According to transition-state theory on r2SCAN+rVV10, the reaction O-H* + Ru(C6H6)(chd) → O-Ru(C6H6)(chd·H)* (Ru(C6H6)(chd) = (benzene)(1,3-cyclohexadiene)ruthenium) at a full inhibitor layer of bis(dimethylamino)dimethylsilane (bound by SiMe2(NMe2)2 + H* → SiC4H12N* + C2H7N; 2.1 per nm²), less one molecule per cell, on OH-terminated amorphous SiO2 (4.1 OH nm⁻²) (1.45 nm² supercell, gas pressure 10 Pa) (remark: not checked against measurements; from a constrained structure, not a true saddle; one patch of a glass that a learned potential made; the reference layer relaxed to a lower form; the slab has a lower form; with estimated vibrations) has an Arrhenius parameter Ea for the rate constant from the adsorbed state at 250 °C of 1.84 eV, a log10(ν / s⁻¹) of the reaction out of the adsorbed state at 250 °C of 12.5, a common logarithm of the forward reaction rate coefficient (per second, from the adsorbed state) at 250 °C of -5.3, a log10 of the backward rate constant (s⁻¹) at 250 °C of 0.4 and a log₁₀ of the forward reaction rate per surface site (s⁻¹) at 250 °C, back reaction ignored of -12.5. According to ωB97X-D3(BJ), the gas-phase abstraction Ir(EtCp)(cod) + CH3 → Ir(cyclo[CH2CH2CHCHCH2CHCHCH])(EtCp) + CH4 (cod: 1,5-cyclooctadiene) has a ΔS_rxn at 298 K and 1 bar of 0.9 J/(mol K) and a ZPE contribution to the enthalpy of reaction of 1.6 kJ mol⁻¹. According to r2SCAN+rVV10 on rescaled r2SCAN geometries, C bound to the Al vacancy in trigonal Ni2Al3 intermetallic (P-3m1) (energetically most favorable Al site) (remark: not checked against measurements) has a log10 of the vacancy concentration per host atom required to trap 50% of the C at 100 °C of -24.6, a log10 of the vacancy concentration per host atom required to trap 50% of the C at 400 °C of -14.1 and a log10 of the vacancy concentration per host atom required to trap 50% of the C at 800 °C of -9.3. At the PBEsol on HSE06 geometries level, a Si monovacancy (VSi) in zircon-type ZrSiO4 (charge -1, spin 1/2, about C1 symmetry, nucleus: O with 2 Zr at 1.95 to 1.96 Å, 2.52 Å from the atom with the most spin) (remark: the state is in doubt) shows an isotropic ¹⁷O HFCC of -16.6 MHz, a uniaxial hyperfine constant b of the oxygen-17 nucleus (A∥ = a + 2b) of -6.57 MHz, an eQV_zz/h at the ¹⁷O nucleus of 0.35 MHz and a Voronoi spin population of the atom of 0.041 electrons. At the PBEsol ΔSCF on r2SCAN+rVV10 geometries level, a Si atom (in C3H9Si; bonded to 3 C, and to Ru of the surface) of the adsorbed product of the step SiMe3(NMe2) → SiMe3* + NMe2* on clean Ru(0001) (surface coverage 0.99 nm⁻²) (remark: not checked against measurements; the product may have lower forms) shows a core-level Si 2p3/2 binding-energy shift (relative to Si bonded to N and 3 C in gaseous SiMe3(NMe2), after adding the adsorbate-free surface's work function) of -1.58 eV. At the hybrid DFT (HSE06) level, an oxygen divacancy (VO–VO) in monoclinic hafnium dioxide (P21/c) (minimum-energy configuration at every charge state) (remark: the pair may not be bound; not checked against measurements) shows a hydrostatic strain-induced shift in formation energy for charge state q = +2 at ΔV/V = -1.5%, with EF at the valence band maximum of -27 meV, a hydrostatic strain-induced shift in formation energy for charge state q = +2 at ΔV/V = +1.5%, with EF at the valence band maximum of -16 meV, a ΔE_form (-2% biaxial strain, (001) plane, q = +2, EF at VBM) of -191 meV, a ΔE_form (+2% biaxial strain, (001) plane, q = +2, EF at VBM) of -43 meV, a strain-induced shift in formation energy for charge state q = +2 with EF at the valence band maximum, uniaxial stress along [100], ε = -1% of -42 meV and a strain-induced shift in formation energy for charge state q = +2 with EF at the valence band maximum, uniaxial stress along [100], ε = +1% of 30 meV. According to B2GP-PLYP-D3(BJ)//ωB97X-D3(BJ), the gas-phase dissociative electron attachment e⁻ + Si(tBu)F2 → SiF2⁻ + tBu (remark: not checked against measurements) has a thermodynamic threshold energy at 0 K of 1.16 eV. According to ωB97M(2)//PBE0-D3(BJ), the gas-phase reaction Al(iPr-amd)(CH3)2 → Al(iPr-amd)(CH3) + CH3 (iPr-amd: N,N'-diisopropylacetamidinate) (remark: not checked against measurements) has a reaction enthalpy ΔrH at T = 298 K of 364.2 kJ mol⁻¹. At the DFT (r2SCAN) level, an O atom (bonded to 2 Ga and 2 Zn; 2.84 Å from the defect) at an O vacancy holding two H (charge 0; as two H on metals; the missing O was bonded to 3 Zn; nearest metals Zn at 1.6 Å, Zn at 2.1 Å, Zn at 2.3 Å, Zn at 3.1 Å and In at 3.7 Å) in amorphous InGaZnO4 (cooled at 270 K/ps) (remark: not checked against measurements; a learned potential made the glass; with the core hole its sign may differ) shows an O 1s binding energy shift in the initial-state approximation, relative to the O mean in the pristine film of 0.41 eV and an initial-state contribution to the O 1s binding energy shift, referenced to the same atom with no defect present of 0.08 eV. At the ωB97M-V/SMD//B3LYP-D4 with 12 explicit outer waters level, [Al(C7H3NO4)(H2O)3]+ in water (octahedral, singlet, ligand bound by 2 carboxyl O and 1 ring N; ligand, in any protonation state: dipicolinate) shows a total outer-water charge (IAO) of 0.42 e. According to rev-vdW-DF2, NH3* + I* → NH2* + HI* on Si-terminated tetragonal MoSi2(112) (remark: not checked against measurements) has a ΔEr (each adsorbed species calculated separately) of 1.20 eV. At the PBE0-D3(BJ)//ωB97X-D3(BJ) level, the gas-phase dissociative ionization e⁻ + IrCp(OH2) → Ir(OH2) + Cp⁺ + 2 e⁻ (remark: not checked against measurements; includes a large, rough spin-orbit shift; a ground state's spin is unsure) shows a thermodynamic threshold energy at 0 K of 11.74 eV.